An indium substitutional on gallium (In_Ga) in GaAl5 (No. 164) (1 in 4) was studied in GGA-PBEsol, where its DOS within ~0.4 eV of EF equals 0.418 states/eV per atom. Within MS1, S substituting for As (next to 4 Ga) in Ga5Al3N6As2 (P3m1) (1 in 6) is found to have a DOS within ~0.4 eV of EF of 0.075 states/eV per atom. Sr3TiRuO7 (No. 107) was studied in EV93, where its DOS within ~0.4 eV of EF equals 0.259 states/eV per atom and its highest spin magnetic moment among all atomic sites equals 0.939 μ_B. Within OFR2, TaW2Re4 (No. 107) is found to have a DOS within ~0.4 eV of EF of 0.780 states/eV per atom. A chromium substitutional on molybdenum (Cr_Mo) (12-fold site) in Mo3B2 (No. 127) (1 in 18) was studied in r2SCAN+rVV10, where its DOS within ~0.4 eV of EF equals 0.501 states/eV per atom. Within DFT-LDA, a neutral molybdenum antisite on the tantalum site (Mo_Ta) (next to 4 Mo and 4 Ta) in Ta3Mo (No. 225) (32-atom cell) is found to have a DOS within ~0.4 eV of EF of 1.062 states/eV per atom. Within r²SCAN, TaNb4Mo5 (No. 123) is found to have a DOS within ~0.4 eV of EF of 0.705 states/eV per atom. Within GGA-PBEsol, a neutral vacancy on the ruthenium sublattice (V_Ru) in ScRu2Ge2 (No. 139) (25-atom cell) is found to have a DOS within ~0.4 eV of EF of 0.652 states/eV per atom. Hf substituting for La in La2Pd4GaAl3 (C222) (1 in 6) was studied in r²SCAN (remark: doubtful: the cells may differ in a second way, such as a distortion that only some of them made, so their differences needn't come from the stated change), where its DOS within ~0.4 eV of EF equals 0.633 states/eV per atom. LuAu3 (No. 59) was studied in AM05, where its DOS within ~0.4 eV of EF equals 0.353 states/eV per atom. A neutral vacancy on the oxygen sublattice (V_O) in Nb5Pt3O (No. 193) (36-atom cell) was studied in GGA-PBEsol, where its DOS within ~0.4 eV of EF equals 0.746 states/eV per atom. Within GGA-PBEsol, W substituting for In in PtIn2 (Fm-3m) (1 in 16) is found to have a DOS within ~0.4 eV of EF of 0.484 states/eV per atom. A neutral vacancy on the bismuth sublattice (V_Bi) (5-fold site) in RhPt2Bi4 (No. 12) (28-atom cell) was studied in HSE03, where its DOS within ~0.4 eV of EF equals 0.434 states/eV per atom. A nickel substitutional on copper (Ni_Cu) in La2Rh3CuAl4 (No. 115) (1 in 4) was studied in HSE, where its DOS within ~0.4 eV of EF equals 0.581 states/eV per atom. ZrNiAuAl (No. 187) was studied in HSE12s, where its DOS within ~0.4 eV of EF equals 0.358 states/eV per atom. Nb substituting for Hf in Hf2PSe2 (R-3m) (1 in 14) was studied in r²SCAN, where its DOS within ~0.4 eV of EF equals 0.254 states/eV per atom. Within vdW-DF-C09, a neutral lanthanum antisite on the ruthenium site (La_Ru) in LaNiRuGe2 (No. 119) (25-atom cell) is found to have a DOS within ~0.4 eV of EF of 0.568 states/eV per atom. Within GGA-PBEsol, a neutral Zr vacancy in ZrZnGa2 (P4/mmm) (32-atom cell) is found to have a DOS within ~0.4 eV of EF of 0.310 states/eV per atom. Within GGA-PBEsol, Zr20AlSn11 (No. 38) is found to have a DOS within ~0.4 eV of EF of 0.630 states/eV per atom. A nickel substitutional on silicon (Ni_Si) in CaRhSi (No. 129) (1 in 8) was studied in BEEF-vdW, where its DOS within ~0.4 eV of EF equals 0.503 states/eV per atom. IrRh5Pt4 (No. 123) was studied in GGA-PBEsol, where its DOS within ~0.4 eV of EF equals 1.463 states/eV per atom, its modulus of rigidity (Hill average) equals 141.2 GPa, its aggregate Young's modulus Y (VRH) equals 366.8 GPa, its C11 equals 505.4 GPa, its C12 equals 175.5 GPa and its C13 equals 232.1 GPa. Within HSE, La4Y2PSb5 (No. 2) is found to have a DOS within ~0.4 eV of EF of 0.100 states/eV per atom. Within r²SCAN, Hf2RuGe2 (No. 127) is found to have a DOS within ~0.4 eV of EF of 0.354 states/eV per atom. Sc2Ni12P7 (No. 174) was studied in r2SCAN+SOC, where its DOS within ~0.4 eV of EF equals 0.509 states/eV per atom.